Crystal	Symmetry	System	Method	Remark	K_0 [GPa]	measured
Zr3NbCN3	P4/mmm	-	PBEsol	-	278	-
Ru2MoNiAl4	P4mm	-	PET-OMat-S (machine-learned potential)	-	176	-
SrCaPd2Al6	Amm2	-	PET-OMat-S (machine-learned potential)	-	70	-
Hf2TiFe4Ge4	Immm	-	MACE-MPA-0 (machine-learned potential)	-	156	-
ordered CdHf0.5Zr0.5N2	P2/m	-	HISS+SOC	-	206	-
MnPtAu2	P4/mmm	-	r2SCAN	not the ground state	170	-
TaCr2AlC2	P63/mmc	-	r2SCAN	-	181	-
Li2UO4	Cmmm	-	GAM	-	42	-
Sc8SnPb3N2	Amm2	-	PET-OMat-S (machine-learned potential)	-	77	-
VSnO2	R-3m	-	MACE-MPA-0 (machine-learned potential)	doubtful: the cell is unstable against strain in DFT	121	-
NbO2	Fm-3m	-	MACE-MPA-0 (machine-learned potential)	-	276	NbO2 (tetragonal, I41/a): bulk modulus = 234.55 GPa (298 K, isothermal, Hill average from single-crystal constants, ultrasonic pulse)
VRuPd2	P4/mmm	-	PBEsol	-	253	-
Sc3Ag2	I4/mmm	-	r2SCAN	-	73	-
Zr5SnN8	F-43m	-	PBEsol	-	209	-
NaTiS2	P-3m1	-	PET-OMat-S (machine-learned potential)	-	54	-
Sr2BiNbO6	C2/m	-	PBEsol	-	135	-
NbSbO5	P4/nmm	lattice parameters set to NbVO5 values	r2SCAN	-	127	-
KLi2Pb2Cl8	P-1	-	PET-MAD-S 1.6 (machine-learned potential)	-	10	-
Nb2Rh2InSb	I-42d	-	PBEsol	-	171	-
Rh3GaGe2	P6/mmm	-	MACE-MPA-0 (machine-learned potential)	-	153	-
CuNi3S4	P-43m	-	PET-OMat-S (machine-learned potential)	-	41	-
Ca2SnSe4	Cmmm	-	SevenNet-l3i5 (machine-learned potential)	-	34	-
anti-K2NiF4-type Ca4As2O	-	-	MACE-MPA-0 (machine-learned potential)	-	57	-
Rb2PdH6	Fm-3m	-	PBEsol0	-	16	-